DFT results

crystal, space group, theory, resistivity–mean free path product along the worst axis [×10⁻¹⁶ Ω m²]
Sc2Sn5, No. 59, r²SCAN, 41.1